formula  functional  E − E(diamond structure) [meV/atom]
Si-III  DFT (LDA)  121.5